Calculated properties

[DFT (PBEsol)] Ca4MgSr in P4/mmm, no. 123 (remark: without LO-TO splitting): highest Γ-point phonon frequency = 195 cm-1
[DFT (PBEsol)] Pt3Rb2S4 in Fmmm, no. 69, -2% (001) biaxial strain (remark: without LO-TO splitting): highest Γ-point phonon frequency = 390 cm-1
[vdW-DF-cx] Cl2Sr2Te in R-3m, no. 166 (remark: without LO-TO splitting): highest Γ-point phonon frequency = 198 cm-1
[r²SCAN+D3(BJ)] C26H18Se2 in P-1 (remark: without LO-TO splitting): highest Γ-point phonon frequency = 3204 cm-1
[SevenNet-l3i5 (machine-learned potential)] AuPb4Pt3Sr2 in P-4m2, no. 115 (remark: without LO-TO splitting): highest Γ-point phonon frequency = 150 cm-1
[DFT (PBEsol)] PtCdIn in P4/nmm (remark: without LO-TO splitting): highest Γ-point phonon frequency = 171 cm-1
[Stillinger-Weber (force field)] Zn3STe2 in Imm2 (remark: without LO-TO splitting): highest Γ-point phonon frequency = 420 cm-1
[SevenNet-0+D3(BJ) (machine-learned potential)] As2F2O6Zr in P-3m1, no. 164 (remark: without LO-TO splitting): highest Γ-point phonon frequency = 971 cm-1